Computed values

compound  symmetry  case  method  remark  result
cesium sodium carbide CsNaC$_{2}$  Pbcm  nitrogen substituting for carbon (5-fold site), 1 in 16  DFT (PBEsol)  doubtful: the cell isn't fully relaxed  total magnetic moment per cell 0.110 μ_B; largest local spin magnetic moment μ$_{spin}$ 0.006 μ_B
BaSrCl4  R-3m  -  MACE-MPA-0 (machine-learned potential)  -  cell volume per atom 31.5 Å^3/atom
Al7P3As3Sb  Imm2  neutral As vacancy (site 3 of 3), 28-atom cell  mTASK  doubtful: the moment doesn't fit the electron count, so bands are partly filled on this k-mesh  computed energy of the lowest unoccupied state relative to the highest occupied state 0.000 eV
intermetallic Y$_{3}$CoAl$_{3}$Sn$_{2}$  P$\bar{6}$2m  (10$\bar{1}$0) slab, 6.2 Å film  hybrid DFT (HSE06)  doubtful: it includes the strain energy of another functional's geometry  surface energy 1.14 J m-2
intermetallic Ru$_{4}$CoAu$_{4}$  I4/mmm  -  hybrid DFT (HSE06)  -  net magnetization 0.91 μB/atom
intermetallic Pt$_{4}$Ag$_{5}$  I4/mmm  neutral silver on the platinum site, 27-atom cell  DFT (PBEsol)  -  electronic density of states near the Fermi level (within about 0.4 eV) 0.598 states/eV per atom
intermetallic TiPt$_{6}$Sn  P4/mmm  neutral vacancy on the titanium sublattice, 32-atom cell  r²SCAN+D3(BJ)+SOC  -  electronic density of states near the Fermi level (within about 0.4 eV) 0.501 states/eV per atom
strontium iron nitride Sr$_{3}$FeN$_{3}$  P6$_{3}$/m  yttrium substituting for strontium, 1 in 12  DFT (r2SCAN)  -  ΔE$_{sub}$ -0.96 eV
Pt$_{5}$Se$_{7}$Te$_{3}$  Cm  2D form, 2 layers  mBEEF  doubtful  VBM depth below vacuum 5.40 eV
InGa$_{3}$N$_{2}$Sb$_{2}$  R3m  neutral vacancy on the gallium sublattice (next to 4 Sb), 32-atom cell, from the pure elements  DFT (r2SCAN)  -  formation energy -0.46 eV
Ti$_{4}$SnPN$_{2}$  P$\bar{6}$m2  niobium substituting for titanium (site 2 of 2), 1 in 16  PET-OMAD-S (machine-learned potential)  -  ΔE$_{sub}$ 1.00 eV
intermetallic Sc$_{2}$FeCo$_{3}$  R$\bar{3}$m  titanium substituting for scandium, 1 in 8  DFT (PBEsol)  -  electronic density of states near the Fermi level (within about 0.4 eV) 1.097 states/eV per atom; degree of spin polarisation around E$_{F}$ -21.67 %; total magnetic moment per cell 12.57 μ_B; largest local spin magnetic moment μ$_{spin}$ 1.849 μ_B
US2Cl2  R-3m  -  HSE06+D3(BJ)  -  cell volume per atom 26.3 Å^3/atom
Zn6S5Se  C222  neutral S vacancy (site 1 of 3), 24-atom cell  hybrid DFT (HSE06)  -  mean outward relaxation of the nearest neighbours around the defect -0.133 Å; largest host-atom relaxation distance 0.621 Å
AuInSn  C2/m  -  DFT (PBEsol)  -  bulk modulus B$_{0}$ 63 GPa
intermetallic Ni$_{2}$Sn$_{3}$  -  thin film exposing the (0001) face, about 11 Å thick, with Au for the outermost Ni  hybrid DFT (HSE06)  -  workfunction 4.21 eV
palladium indium antimonide Pd$_{2}$InSb  P$\bar{6}$m2  tin substituting for indium, 1 in 8  PET-MAD-S 1.6 (machine-learned potential)  -  ΔE$_{sub}$ 0.05 eV
TiMnFeCo  F-43m  (110) surface, 6.1 Å film  PBEsol+DMFT  -  largest screened d-shell local moment in the paramagnetic phase 3.601 μ_B; maximum instantaneous local moment of a d shell 3.744 μ_B
CrPd8  I4/mmm  -  hybrid DFT (HSE06)  not the ground state  net magnetization 0.20 μB/atom
layered LiNbO$_{2}$  -  palladium substituting for niobium, 1 in 8  vdW-DF-cx  -  total magnetic moment per cell 0.988 μ_B; largest local spin magnetic moment μ$_{spin}$ 0.172 μ_B
strontium cobalt germanide SrCo$_{3}$Ge$_{2}$  P6/mmm  iridium substituting for cobalt, 1 in 18  DFT (PBEsol)  -  electronic density of states near the Fermi level (within about 0.4 eV) 0.944 states/eV per atom
In$_{7}$P$_{3}$As$_{4}$  R3  tin substituting for arsenic (site 2 of 2), 1 in 8  DFT (r2SCAN)  -  unit-cell edge length a 11.32 Å; c 10.49 Å; avg. dopant–NN distance (4 neighbors) 2.745 Å; volumetric strain based on volume per atom 1.643 %
NpPd2Ge2  I4/mmm  (100) surface, 8.2 Å film  PET-OMat-S (machine-learned potential)  -  surface energy 1.16 J m-2
MgZnSiO4  Pmc21  neutral Mg vacancy, 28-atom cell  hybrid DFT (HSE06)  -  computed largest energy gap near the Fermi level 4.295 eV; computed energy of the lowest unoccupied state relative to the highest occupied state 0.254 eV; total magnetic moment per cell 2 μ_B; largest local spin magnetic moment μ$_{spin}$ 0.323 μ_B